* In6LaRh4 (space group I-42m, tetragonal): PET-MAD-S 1.6 (machine-learned potential) atomic volume 21.6 Å3/atom
* InLuNi (space group P-62m, hexagonal): DFT (PBEsol) atomic volume 18.6 Å3/atom
* CaGa3Zn2 (space group P6/mmm, hexagonal), Al_{Zn}, on 1 of 12 sublattice sites: HSE06 hybrid DFT ΔE_sub 0.24 eV
* AuCd-type NbPt (100), thickness t = 6.9 Å: DFT (PBEsol) DOS within ~0.2 eV of E_F 1.087 states/eV per atom
* Cd6HgS4Se3 (space group R3m, rhombohedral), In_{Cd} (site 4 of 6), on 1 of 18 sublattice sites: r2SCAN+rVV10 (remark: doubtful: it includes the strain energy of another functional's geometry) ΔE_sub 0.75 eV
* chalcopyrite CuBSe2 (space group I-42d): DD-RSH-CAM calculated width of the largest electronic gap close to E_F 2.639 eV, calculated energy separation between the highest filled and lowest empty states 2.639 eV
* Y2PtZn3 (space group Pmm2): r2SCAN meta-GGA lattice parameter a 3.570 Å, b lattice parameter 4.395 Å, c-axis lattice parameter 7.628 Å
* PdTe2Zr6 (space group P31m, trigonal), Vac_{Zr}× (12-fold site), 27-atom host supercell, chemical potentials taken from the elemental phases: HSE06 hybrid DFT (remark: doubtful: it includes the strain energy of another functional's geometry) energy of formation 2.31 eV